Crystal	System	Theory	Remark	Log10 of the rate constant of the reaction from the adsorbed state in s⁻¹ (250 °C)
bare W(110)	reaction Hf(NMe2)4 → Hf(NMe2)3* + NMe2* (Hf(NMe2)4 = tetrakis(dimethylamido)hafnium) at a full inhibitor layer of CF3C2H4SH (bound by CF3C2H4SH → C3H4SF3* + ½ H2; 6.1 per nm²), 1.48 nm² cell, gas at 10 Pa	transition-state theory on rev-vdW-DF2//r2SCAN+rVV10	not checked against measurements; a surface atom is drawn up, over an unknown barrier; from a constrained structure, not a true saddle; with estimated vibrations	-85.7
hydroxylated monoclinic HfO2(-111), with 2.3 terminal OH and 2.3 bridging OH per nm²	reaction O-H* + HfCl4 → O-HfCl3* + HCl at a full inhibitor layer of butanethiol (bound by BuSH + OH* → C4H9S* + H2O; 3.8 per nm²), 1.31 nm² cell, gas at 10 Pa	transition-state theory on ωB97M-V//r2SCAN+rVV10	not checked against measurements; from a constrained structure, not a true saddle; the true top may be higher; with estimated vibrations	-3.0
amorphous SiO2 with 4.1 OH per nm²	reaction O-[C4H12NSi]* + Mo(NMe2)4 → O-Mo(NMe2)3* + [C4H12NSi]NMe2 (Mo(NMe2)4 = tetrakis(dimethylamido)molybdenum) at a full inhibitor layer of bis(dimethylamino)dimethylsilane (bound by SiMe2(NMe2)2 + H* → SiC4H12N* + C2H7N; 2.1 per nm²), less one molecule per cell,, 1.45 nm² cell, gas at 10 Pa	transition-state theory on rev-vdW-DF2//r2SCAN+rVV10	not checked against measurements; an unconfirmed saddle; one patch of a glass that a learned potential made; the reference layer relaxed to a lower form; the slab has a lower form; with estimated vibrations	-9.1
(2×2)-O/Ru(0001) with 1/4 ML of O at hcp sites	reaction [C4H9S]* + Ru(EtCp)2 → EtCp* + [C4H9S]Ru(EtCp) (Ru(EtCp)2 = bis(ethylcyclopentadienyl)ruthenium) at a full inhibitor layer of butanethiol (bound by BuSH → C4H9S* + ½ H2; 5.7 per nm²), less one molecule per cell,, cell footprint 1.76 nm², gas pressure set to 10 Pa	transition-state theory on rev-vdW-DF2//r2SCAN+rVV10	not checked against measurements; an inhibitor lifts off the surface, over an unknown barrier; from a constrained structure, not a true saddle; the reference layer relaxed to a lower form; with estimated vibrations	-35.2
bare Cu(111)	reaction Ru(tmm)(CO)3 → Ru(tmm)(CO)2* + CO* (Ru(tmm)(CO)3 = tricarbonyl(trimethylenemethane)ruthenium) at a full inhibitor layer of butylamine (bound by BuNH2 → C4H10N* + ½ H2; 6.1 per nm²), 1.48 nm² cell, gas at 10 Pa	transition-state theory on rev-vdW-DF2//r2SCAN+rVV10	not checked against measurements; a surface atom is drawn up, over an unknown barrier; from a constrained structure, not a true saddle; with estimated vibrations	-34.4
TiN(111), with a full layer of O in the places of the next N, and H on one O in three, carrying the product of Ru(chd)(CO)3 → Ru(chd)(CO)2* + CO	reaction Ru(chd)(CO)2* + H2 → RuH(CO)2(chd·H)* (and then RuC8H10O2 leaves to the gas), cell footprint 0.93 nm², gas pressure set to 10 Pa	transition-state theory on rev-vdW-DF2//r2SCAN+rVV10	not checked against measurements; a higher saddle may lie on the way; an unconfirmed saddle; from a constrained structure, not a true saddle	6.9